Mg2CdZnO4 in Cm, #8, (010) facet, 8.4-Å-thick slab | r2SCAN (remark: doubtful: it includes the strain energy of another functional's geometry) | surface energy γ 1.16 J/m²
IrCuAl4 in R-3m, #166 | PBE | average DOS within approximately ±0.4 eV of the Fermi level 0.367 states/eV per atom
Au5Cd8 in I-43m, neutral Au vacancy (12-fold site), 26-atom cell | r2SCAN (remark: doubtful) | average DOS within approximately ±0.4 eV of the Fermi level 0.281 states/eV per atom
Si2P2S in Cmc21 | PBEsol (remark: without LO-TO splitting) | highest-frequency Γ mode without LO–TO splitting 512 cm^-1